Computed values

Within r2SCAN+rVV10, GaCl3 adsorbed on a full inhibitor layer of butanethiol (bound by BuSH → C4H9S* + ½ H2; 5.6 per nm²) on clean (100)-oriented TiN surface (1.78 nm² cell) (remark: the reference layer relaxed to a lower form) is found to have a closest approach of the molecule's Ga to any inhibitor H atom of 2.23 Å, a vertical position of the precursor's Ga atom relative to the topmost non-hydrogen atom of the unperturbed layer, positive above of 2.6 Å and a net molecular charge in the adsorbed state (Bader partitioning) of -0.03 e.